hybrid DFT (HSE06) predicts that a B substitutional on Ba in rhombohedral TiBaO3 (chemical potentials referenced to the elemental phases) (remark: not checked against measurements) has a formation energy with Fermi level in mid gap of 2.71 eV, a most stable charge with Fermi level in mid gap of 1 e and a formation energy with Fermi level at valence band top (charge +1) of 0.56 eV. r²SCAN with HSE06 band edges predicts that a Fe substitutional on Si in beta-Si3N4 (chemical potentials referenced to the elemental phases) (remark: not checked against measurements) has a formation energy with Fermi level in mid gap of 3.31 eV and a most stable charge with Fermi level in mid gap of -1 e. r²SCAN with HSE06 band edges predicts that a Si substitutional on O in B-Nb2O5 (C2/c, no. 15) (site 8f (2 Nb, ⟨d⟩ = 1.94 Å), chemical potentials of the pure elements) (remark: a lower state may be missing; an unsure finite-size correction; not checked against measurements) has a formation energy with Fermi level in mid gap of -4.03 eV and a most stable charge with Fermi level in mid gap of 6 e. rev-vdW-DF2 with HSE06 band edges predicts that interstitial Ni in c-In2O3 (chemical potentials referenced to the elemental phases) (remark: a lower state may be missing; not checked against measurements) has a formation energy with Fermi level in mid gap of 0.52 eV and a most stable charge with Fermi level in mid gap of 2 e. r²SCAN+rVV10 with HSE06 band edges predicts that a Ge substitutional on Te in 2H-MoTe2 (chemical potentials referenced to the elemental phases) (remark: not checked against measurements) has a formation energy with Fermi level in mid gap of 1.66 eV and a most stable charge with Fermi level in mid gap of 0.00 e. hybrid DFT (HSE06) predicts that interstitial Pd in ZnO (chemical potentials referenced to the elemental phases) (remark: a lower state may be missing; a hybrid suits this metal reservoir poorly; not checked against measurements) has a formation energy with Fermi level in mid gap of 3.60 eV, a most stable charge with Fermi level in mid gap of 1 e, a formation energy with Fermi level at valence band top (charge +2) of 1.45 eV, a formation energy with Fermi level at valence band top (charge +1) of 2.33 eV and a formation energy with Fermi level at valence band top (charge 0) of 4.07 eV. r²SCAN+rVV10 with HSE06 band edges predicts that interstitial Pd in 2H-WS2 (P63/mmc) (with the pure elements as reservoirs) (remark: a lower state may be missing; not checked against measurements) has a formation energy with Fermi level in mid gap of 1.43 eV and a most stable charge with Fermi level in mid gap of 0.00 e. r²SCAN with HSE06 band edges gives a Zn substitutional on Al in AlAs (chemical potentials referenced to the elemental phases) (remark: not checked against measurements) a formation energy with Fermi level in mid gap of 0.89 eV and a most stable charge with Fermi level in mid gap of -1 e.